crystal, functional, remark, energy change on exchange with a surface atom [eV]
single Co adatom on Ta(110) with 0.25 ML Sb substituted into the top layer, r2SCAN+rVV10, "the adatom is metastable, as it's lower once it enters or rearranges the surface; the adatom is partly embedded, or the surface buckles under it; functionals disagree on its spin; the added element's arrangement is assumed", -1.279